Calculations on Ba2O6TaTl in Fm-3m with DFT-HSE06 yield a calculated band gap of 4.05 eV.